An O atom (bonded to 2 In and 1 Ga; 3.40 Å from the defect) at an O vacancy holding one H (charge +1; as H on metal; the missing O was bonded to 2 In and 2 Zn; nearest metals In at 1.9 Å, In at 2.4 Å, Zn at 2.8 Å, Zn at 2.8 Å and Zn at 3.0 Å) in a-InGaZnO4 (cooling rate 270 K/ps) was studied in HSE06 on r²SCAN geometries (remark: such values missed their lab check; a learned potential made the glass), where its ¹⁷O quadrupole coupling constant (C_Q) equals 5.04 MHz.